First-principles data

formula & case & theory & remark & binding energy (positive if bound) relative to 2 free F atoms (Fermi level at the VBM of amorphous InGaZnO4) [eV] & binding energy (positive if bound) relative to 2 free F atoms (Fermi level at mid-gap of amorphous InGaZnO4) [eV] \\
\hline
near-interfacial V_O defect containing 2 added F atoms, a-SiO$_{2}$ on a-InGaZnO$_{4}$ & 3.3 Å from interface 1 on the amorphous InGaZnO$_{4}$ side & HISS & one site in one model; includes a wider rearrangement of the stack; a lower structure may be missing; not checked against measurements & 2.46 & 6.01 \\